DFT results

| compound | system | theory | remark | result |
|---|---|---|---|---|
| scandium-doped HfO2 in the polar Pca2_1 phase, Sc on 6.25% of cation sites with compensating V_O on 1.56% of O sites | biaxially strained (+1%) (111) film, single Hf30Sc2O63 SQS, coherent polarization reversal by exchange of the polar and nonpolar spacer layers | HSE06 on r2SCAN+rVV10 geometries | another path to the same state is lower | computed band gap Eg (at the transition state) 5.37 eV |
| a (110) superlattice of perovskite SrTiO3 and SrHfO3 | 3 and 1 cation planes in turn, stress-free, space group P21 | DD-PBE0 on r2SCAN+rVV10 geometries | not checked against measurements | computed band gap Eg 3.97 eV |
| orthorhombic antipolar Hf0.75Zr0.25O2 (space group No. 61, Pbca) containing calcium on 6.25% of its cation sites and charge-balancing oxygen vacancies on 3.12% of its O sites | fully relaxed Hf23Zr7Ca2O62 supercell, one special quasi-random structure | HSE06 on r2SCAN+rVV10 geometries | not checked against measurements | computed band gap Eg (counting any defect levels) 5.35 eV |
| strontium-doped Hf0.5Zr0.5O2 in the polar Pca2_1 phase, Sr on 6.25% of cation sites with compensating V_O on 3.12% of O sites | biaxially strained (-2%) (001) film, single Hf15Zr15Sr2O62 SQS, coherent polarization reversal by exchange of the polar and nonpolar spacer layers | HSE06 on r2SCAN+rVV10 geometries | - | computed band gap Eg (at the transition state) 5.21 eV |